Calculated properties

Q: What does LDA give for Ag<sub>3</sub>In<sub>4</sub> (I4/mmm, #139)?
A: The formation enthalpy is 0.00 eV per atom.

Q: What does PBE give for Sc<sub>3</sub>MnBC<sub>3</sub> (Cm, #8)?
A: The formation enthalpy is -0.47 eV per atom.

Q: What does optB88-vdW give for Nb<sub>3</sub>VCN<sub>3</sub> (Pmm2, #25) (remark: doubtful: it includes the strain energy of another functional's geometry)?
A: The formation enthalpy is -1.04 eV per atom.

Q: What does SCAN give for TaP (P-6m2, #187)?
A: The formation enthalpy is -0.93 eV per atom.

Task: estimate the rSCAN result for a sheet of MoS2 (remark: doubtful: it includes the strain energy of another functional's geometry).
Answer: formation enthalpy -0.82 eV per atom

Task: estimate the PET-OMat-S (machine-learned potential) result for GdPtHgAg (F-43m, #216).
Answer: formation enthalpy -0.49 eV per atom

Task: estimate the WC result for CaCuO<sub>2</sub> (P4/mmm, #123).
Answer: formation enthalpy -2.00 eV per atom

Q: What does PBE give for Ho5NiPb3 (P63/mcm)?
A: The formation enthalpy is -0.52 eV per atom.